Task: estimate the LAK result for a (0001) film of Gd2O3 (about 12 Å thick, with S for the outermost O).
Answer: net spin moment 2.80 μ_B/atom

Q: What does PBEsol give for an Al1 Fe2 Mo1(110) slab [Fm-3m, #225] (d_slab = 10.2 Å) (remark: not the ground state)?
A: The net spin moment is 0.11 μ_B/atom.

Q: What does HSE06 give for C1 Cr1 N1 Zr1 [R3m, #160] (remark: not the ground state)?
A: The net spin moment is 0.71 μ_B/atom.

Q: What does r2SCAN give for Cl6 Ge1 Mn1 Tl2 [R-3, #148] (remark: not the ground state)?
A: The net spin moment is 0.50 μ_B/atom.

Task: estimate the r2SCAN result for a (001)-oriented film of Ni1 Pt1 (about 8 Å thick, with ruthenium in place of the outermost nickel) (remark: doubtful).
Answer: net spin moment 0.94 μ_B/atom

Task: estimate the GAM result for Mn1 Ni1 S4 [C2/m, #12].
Answer: net spin moment 0.44 μ_B/atom

Q: What does HSE06 give for Cr3 Se8 Te1 [P-3m1, #164]?
A: The net spin moment is 0.57 μ_B/atom.

Task: estimate the PBEsol result for a (11-20)-oriented film of Co1 Fe3 Ni1 (with a thickness of about 7 Å) (remark: not the ground state).
Answer: net spin moment 2.04 μ_B/atom

Task: estimate the PBEsol result for a Co1 V1(10-10) slab [P63/mmc, #194] (d_slab = 12.2 Å).
Answer: net spin moment 0.22 μ_B/atom

Q: What does r2SCAN give for Pt1 Se3 Te1 V1 [Pm, #6]?
A: The net spin moment is 0.16 μ_B/atom.

Q: What does PBEsol give for the (001) surface of FeCo2Al8 [Immm] (5.3 Å film) (remark: not the ground state)?
A: The net spin moment is 0.00 μ_B/atom.

Task: estimate the PBEsol+SOC result for Co1 Ir4 [R-3m, #166].
Answer: net spin moment 0.32 μ_B/atom

Q: What does r2SCAN give for a (10-10)-oriented film of Cd2 Sm1 (with a thickness of about 9 Å)?
A: The net spin moment is 2.23 μ_B/atom.

Task: estimate the HSE06 result for an orthorhombic YNiO3 perovskite(001) slab (d_slab = 5.1 Å).
Answer: net spin moment 0.20 μ_B/atom

Task: estimate the HISS result for a Co1 F6 Os1(11-20) slab [R-3, #148] (d_slab = 13.0 Å).
Answer: net spin moment 0.62 μ_B/atom

Task: estimate the r²SCAN+rVV10 result for a Fe1 I1 O6 Rb1(11-20) slab [P312, #149] (d_slab = 10.1 Å) (remark: doubtful: the run may have ended in a false, metastable or unconverged electronic or spin state).
Answer: net spin moment 0.44 μ_B/atom

Q: What does HSE06 give for a (10-10)-oriented film of Sc1 Zr8 (~7 Å thick ({11-20} of the parent hexagonal lattice), outermost Zr replaced by Ti)?
A: The net spin moment is 1.19 μ_B/atom.

Task: estimate the PBEsol result for a Fe1 La2 O6 Pd1(11-20) slab [R-3, #148] (d_slab = 5.6 Å) (remark: not the ground state).
Answer: net spin moment 0.40 μ_B/atom

Q: What does r2SCAN give for a L21 TiCo2Al(110) slab (d_slab = 6.1 Å)?
A: The net spin moment is 0.38 μ_B/atom.

Task: estimate the SOGGA result for Fe5 Mn1 Ni1 [I4mm, #107] (remark: doubtful).
Answer: net spin moment 1.36 μ_B/atom

Q: What does HSE06 give for C1 Cr2 O1 [Cmcm, #63]?
A: The net spin moment is 1.30 μ_B/atom.

Q: What does BEEF-vdW give for Co1 Ir3 [Imm2, #44]?
A: The net spin moment is 0.67 μ_B/atom.

Task: estimate the PBEsol+SOC result for matlockite-type CeOCl.
Answer: net spin moment 0.31 μ_B/atom

Q: What does PBEsol give for a Cu5 Ni1 Ru2(11-20) slab [P3m1, #156] (d_slab = 3.9 Å)?
A: The net spin moment is 0.15 μ_B/atom.

Q: What does HSE06 give for a Ni2 Pd1 Pt1(11-20) slab [R-3m, #166] (d_slab = 6.7 Å)?
A: The net spin moment is 0.74 μ_B/atom.

Task: estimate the r2SCAN result for the (110) surface of Ta5Mo4Co [P4/mmm] (6.8 Å film).
Answer: net spin moment 0.15 μ_B/atom

Q: What does optPBE-vdW give for a (001) film of MoPt6Ni5 (about 11 Å thick ({110} on the underlying tetragonal axes))?
A: The net spin moment is 0.19 μ_B/atom.

Task: estimate the HSE06 result for F8 Fe2 Hf1 [I-42m, #121].
Answer: net spin moment 0.73 μ_B/atom

Task: estimate the rVV10 result for Mn2CoO6 [C2/m] (remark: not the ground state).
Answer: net spin moment 0.73 μ_B/atom

Task: estimate the vdW-DF-C09 result for the (11-20) surface of CoPdNi2 [P-6m2] (6.4 Å film).
Answer: net spin moment 0.89 μ_B/atom

Task: estimate the PBEsol result for the (111) surface of RhNi3 [Pm-3m] (4.1 Å film).
Answer: net spin moment 0.81 μ_B/atom

Task: estimate the HSE06 result for a (110) film of Ru2CoCuAl4 (about 8 Å thick).
Answer: net spin moment 0.13 μ_B/atom